First-principles data

When trigonal In4V2O7 (space group P-3m1) is calculated with r2SCAN+rVV10, the density ρ is 5.08 g/cm3, the energy relative to competing phases is 184 meV/atom and the cohesion energy is 4.94 eV/atom.
When monoclinic Y3C4Br2 (space group C2/m) is calculated with r2SCAN+rVV10, the density ρ is 4.63 g/cm3, the energy relative to competing phases is 41 meV/atom, the cohesion energy is 6.18 eV/atom and the Fermi-level density of states is 0.22 per eV per atom.
We ran r2SCAN+rVV10 on cubic HgGa3 (space group Pm-3m) and found that its density ρ is 8.85 g/cm3, its cohesion energy is 2.28 eV/atom and its Fermi-level density of states is 0.346 per eV per atom.
When triclinic TlGe2SbSe6 (space group P1) is calculated with DFT-PBEsol, the density ρ is 5.68 g/cm3.
We ran DFT-r2SCAN on tetragonal CaTl5PbH (space group P4/nmm) and found that its density ρ is 9.77 g/cm3, its energy relative to competing phases is 29 meV/atom, its cohesion energy is 2.40 eV/atom and its Fermi-level density of states is 0.30 per eV per atom.
When trigonal TlAs (space group P-3m1) is calculated with DFT-r2SCAN, the density ρ is 8.52 g/cm3, the cohesion energy is 2.42 eV/atom and the Fermi-level density of states is 0.553 per eV per atom.
We ran DFT-r2SCAN on monoclinic CsRb2LuF6 (space group P21/c) and found that its density ρ is 4.73 g/cm3 and its cohesion energy is 4.72 eV/atom.
When Cs3Au3Se4 (space group C2/m) is calculated with r2SCAN+rVV10, the density ρ is 6.23 g/cm3, the energy relative to competing phases is 90 meV/atom and the cohesion energy is 3.17 eV/atom.
We ran DFT-r2SCAN on hexagonal Hf6RuSb2 (space group P-62m) and found that its density ρ is 12.45 g/cm3, its energy relative to competing phases is 13 meV/atom, its cohesion energy is 6.05 eV/atom and its Fermi-level density of states is 0.63 per eV per atom.
When orthorhombic Zn2PoO3Br2 (space group Pccn) is calculated with r2SCAN+rVV10, the density ρ is 5.76 g/cm3, the energy relative to competing phases is 9 meV/atom and the cohesion energy is 3.39 eV/atom.
We ran DFT-PBEsol on tetragonal YBiTe (space group P4/nmm) and found that its density ρ is 8.18 g/cm3 and its Fermi-level density of states is 0.18 per eV per atom.
We ran r2SCAN+rVV10 on orthorhombic SrMgSn (space group Pnma) and found that its density ρ is 4.37 g/cm3, its energy relative to competing phases is -76 meV/atom, its cohesion energy is 3.09 eV/atom and its Fermi-level density of states is 0.02 per eV per atom.
We ran DFT-r2SCAN on tetragonal Lu2Rh (space group I4/mmm) and found that its density ρ is 10.91 g/cm3, its energy relative to competing phases is 100 meV/atom, its cohesion energy is 5.33 eV/atom and its Fermi-level density of states is 0.89 per eV per atom.
When TiTaMo2 (space group Fm-3m) is calculated with DFT-r2SCAN, the density ρ is 10.79 g/cm3, the cohesion energy is 6.08 eV/atom and the Fermi-level density of states is 1.193 per eV per atom.
We ran r2SCAN+D4 on FeOCl-type TiNBr and found that its density ρ is 4.25 g/cm3.
We ran DFT-r2SCAN on tetragonal SrHg3Pb (space group I4mm) and found that its density ρ is 10.12 g/cm3, its cohesion energy is 1.51 eV/atom and its Fermi-level density of states is 0.39 per eV per atom.
When cubic AcGaO3 (space group Pm-3m) is calculated with DFT-r2SCAN, the density ρ is 9.33 g/cm3, the energy relative to competing phases is -43 meV/atom and the cohesion energy is 5.94 eV/atom.
We ran DFT-r2SCAN on triclinic ZnVO2(PO4) (space group P1) and found that its density ρ is 3.05 g/cm3, its energy relative to competing phases is 16 meV/atom and its cohesion energy is 5.24 eV/atom.
We ran rev-vdW-DF2 on orthorhombic BeICl (space group Immm) and found that its density ρ is 3.20 g/cm3.
We ran r2SCAN+rVV10 on KIO2F2 (space group P21) and found that its density ρ is 3.93 g/cm3, its energy relative to competing phases is 11 meV/atom and its cohesion energy is 3.23 eV/atom.
When orthorhombic LiMgIn (space group Pnma) is calculated with DFT-r2SCAN, the density ρ is 3.93 g/cm3, the energy relative to competing phases is 11 meV/atom, the cohesion energy is 2.15 eV/atom and the Fermi-level density of states is 0.20 per eV per atom.
We ran r2SCAN+rVV10 on tetragonal CdInTe2 (space group I-42m) and found that its density ρ is 5.99 g/cm3, its energy relative to competing phases is 154 meV/atom, its cohesion energy is 2.57 eV/atom and its Fermi-level density of states is 0.07 per eV per atom. Measurements on CdInTe2 (tetragonal (β)) find a density of 5.55 g/cm³.
When Ca2NiO4 (space group Pbam) is calculated with r2SCAN+U, the density ρ is 4.16 g/cm3 and the energy relative to competing phases is 98 meV/atom.
We ran r2SCAN+rVV10 on Rb2NiP2 (space group Cmcm) and found that its density ρ is 3.70 g/cm3, its energy relative to competing phases is -37 meV/atom and its cohesion energy is 3.30 eV/atom.
When rhombohedral AgSnF3 (space group R3c) is calculated with r2SCAN+rVV10, the density ρ is 6.22 g/cm3 and the cohesion energy is 3.85 eV/atom.
We ran DFT-PBEsol on ZrCdIn2 (space group P4/mmm) and found that its density ρ is 8.58 g/cm3 and its Fermi-level density of states is 0.30 per eV per atom.
We ran r2SCAN+rVV10 on orthorhombic RbTlI6 (space group Pmn21) and found that its density ρ is 5.31 g/cm3, its energy relative to competing phases is 2 meV/atom and its cohesion energy is 2.13 eV/atom.
We ran DFT-r2SCAN on tetragonal KRh2P2 (space group I4/mmm) and found that its density ρ is 5.09 g/cm3, its energy relative to competing phases is -98 meV/atom, its cohesion energy is 4.55 eV/atom and its Fermi-level density of states is 0.27 per eV per atom.
We ran DFT-r2SCAN on Ca2Po5Te (space group P4/mmm) and found that its density ρ is 7.18 g/cm3, its energy relative to competing phases is 134 meV/atom, its cohesion energy is 2.93 eV/atom and its Fermi-level density of states is 0.29 per eV per atom.
We ran DFT-PBE on orthorhombic BaSbSe2I (space group Cmcm) and found that its density ρ is 5.01 g/cm3, its energy relative to competing phases is 83 meV/atom and its cohesion energy is 3.26 eV/atom.
We ran r2SCAN+rVV10 on orthorhombic LaZrO2N (space group Pnma) and found that its density ρ is 6.56 g/cm3, its energy relative to competing phases is 15 meV/atom and its cohesion energy is 7.25 eV/atom.
We ran DFT-HSE06 on cubic CuScTe2 (space group Fd-3m) and found that its density ρ is 5.34 g/cm3.